Calculated properties

crystal	system	method	remark	initial-state contribution to the Ca 2p XPS binding-energy shift from the pristine crystal, averaged over 2 atoms 2.0 Å from the defect centre [eV]	initial-state contribution to the F 1s XPS binding-energy shift from the pristine crystal, averaged over 4 atoms 2.8 Å from the defect centre [eV]	initial-state contribution to the F 1s XPS binding-energy shift from the pristine crystal, averaged over 4 atoms 3.2 Å from the defect centre [eV]	initial-state contribution to the Ca 2p XPS binding-energy shift from the pristine crystal, averaged over 2 atoms 3.2 Å from the defect centre [eV]	initial-state contribution to the Ca 2p XPS binding-energy shift from the pristine crystal, averaged over 2 atoms 3.4 Å from the defect centre [eV]	initial-state chemical shift of the fluorine 1s binding energy for one atom 3.7 Å from the centre of the defect, referenced to the perfect lattice [eV]
cubic calcium difluoride	substitutional O impurity at the F site next to a F vacancy, in the q = 0 charge state	DFT (r2SCAN)	such values missed their lab check, which had only other elements	-0.70	0.16	-0.14	-0.49	0.04	0.31